First-principles data

| Crystal | Case | Theory | Remark | Hf 4f7/2 core-level binding energy (CLBE, from the surface's pre-adsorption vacuum level, aligned to one measured peak) [eV] |
|---|---|---|---|---|
| hydroxylated monoclinic HfO2(001), with 7.6 bridging OH per nm² | surface Hf atom (bonded to 6 O, and to O of the adsorbate; 1.2 Å below the adsorbate-free surface's top heavy atom) beside intact adsorbed N2O, coverage 0.95 per nm² | HSE06 ΔSCF on r2SCAN+rVV10 geometries | its lab check passed, but had no case like this; its calibration, in a metal, may not carry over; less sure for a transition metal in a compound | 21.47 |